Computed values

| Crystal | Space group | Case | Theory | Remark | Result |
|---|---|---|---|---|---|
| the gas-phase reaction AlH(CH3)F → Al(CH3) + HF | - | - | transition-state theory on r2SCAN-D4//PBE0-D3(BJ) with Lindemann falloff | the same calculation in ωB97M-V missed its lab check on main-group rates; the saddle lies below the separated products | log10 of the rate constant in s⁻¹ (300 °C, in 100 Pa of N2) -15.6 |
| amorphous In-Ga-Zn oxide (In:Ga:Zn = 4:2:3) | - | Ga atom (with a share of the trapped electrons; neighbours O at 1.82, 1.84 and 1.90 Å; nearest metal In at 2.90 Å; 1.59 Å from the defect) at an O vacancy (charge 0; the missing O was bonded to 2 In and 1 Ga; nearest metals Ga at 1.6 Å, In at 1.8 Å, In at 1.9 Å, In at 3.1 Å and Ga at 3.3 Å) | HSE06 on r2SCAN geometries | such values missed their lab check; a learned potential made the glass | quadrupole coupling C_Q of ⁷¹Ga 15.9 MHz; field-gradient asymmetry η 0.50 |
| a-GaZnO (Ga:Zn = 1:2) | - | Ga atom (neighbours O at 1.81, 1.84 and 1.99 Å; nearest metal Zn at 2.68 Å; 1.67 Å from the defect) with the most spin in its sphere at an O vacancy holding one H (charge 0; as H on metal; the missing O was bonded to 3 Ga; nearest metals Ga at 1.7 Å, Ga at 1.9 Å, Ga at 2.1 Å, Zn at 2.6 Å and Zn at 3.4 Å) | HSE06 on r2SCAN geometries | not checked against measurements; a learned potential made the glass; it may ionize in a larger cell; this method's Ga and In couplings were 30 to 70% too small in two measured radicals; the isotropic part lacks core polarization; this form is never the stable one in HSE06 | isotropic ⁶⁹Ga hyperfine coupling 2219 MHz; principal ⁶⁹Ga hyperfine value (smallest in size) 2145 MHz; principal ⁶⁹Ga hyperfine value (middle in size) 2149 MHz; principal ⁶⁹Ga hyperfine value (largest in size) 2364 MHz |
| neutral C atom interacting with a neutral Ir atom in vacuum | - | lowest-energy state found, with respect to the isolated atoms | scalar-relativistic Hartree-Fock | not checked against measurements; lacks spin-orbit coupling, which matters here | interaction energy (1.4 Å apart) 0.045 eV |
| H-terminated Si(001)-(2×1) under +3.0% biaxial strain | - | reaction H* + H* → H2(g) (recombinative desorption) at the two atoms of one dimer (Si-H and Si-H), 2.51 nm² slab cell | HSE06-D3(BJ)//r2SCAN+rVV10 | not checked against measurements | reaction energy (to the separated products) 2.14 eV; reaction energy (to the adsorbed products, before desorption) 2.08 eV; desorption energy of the gaseous product 0.06 eV |
| H-terminated Si0.5Ge0.5(001)-(2×1) apart from the reaction site, pseudomorphically strained to Si (−2.0%) | - | reaction Ge2H6(g) → GeH3* + GeH3* (dissociative adsorption; GeH3 goes to the Si atom and GeH3 to the Ge atom) at the two atoms of one dimer (bare Si and bare Ge), 2.36 nm² slab cell | transition-state theory on r2SCAN+rVV10 | this method missed its lab check on barriers; a lower path may exist; one random arrangement of the alloy | log10 of the rate constant of crossing the barrier in s⁻¹ (from the adsorbed state, 800 °C) 8.9; log10 of the rate constant of crossing the barrier in s⁻¹ (from the adsorbed state, 1000 °C) 9.5 |
| cubic diamond (C) | - | substitutional Se (SeC), ground-state configuration in each charge state | HSE06 hybrid DFT | - | relaxation volume (charge 0) 12.8 Å³; slope of the formation energy with tensile biaxial strain in the (001) plane (charge 0) -663 meV/%; slope of the formation energy with tensile strain under uniaxial stress along [110] (charge 0, minimum over orientations) -446 meV/%; slope of the formation energy with tensile strain under uniaxial stress along [110] (charge 0, maximum over orientations) -210 meV/% |
| Al3 Pd2 | No. 164 | substitutional Pd on the Al sublattice paired with a single Al vacancy | PBEsol + transition-state theory with r2SCAN vibrations | the same calculation in r2SCAN missed its lab check on diffusion in compounds; its lowest form is 2 × Al vacancy plus Pd interstitial; a lower path may exist | log10 of the defect's own diffusion coefficient in cm²/s at 300 °C (along c) -11.2 |